{"compound": "elemental ruthenium", "space_group": "P6_3/mmc", "system": "Ca substituting for Ru at the (10-11) coherent twin boundary", "method": "r²SCAN", "Q_Bader of Ca on the tighter site of the fault plane [e]": 1.10, "d_NN(Ca), tighter site in the fault plane [Å]": 2.637, "QTAIM charge of Ca at a site remote from the fault [e]": 1.14, "Ca nearest-neighbour distance far from the fault plane [Å]": 2.738, "relaxation volume at a bulk-like site far from the fault plane [Å3]": 8.1}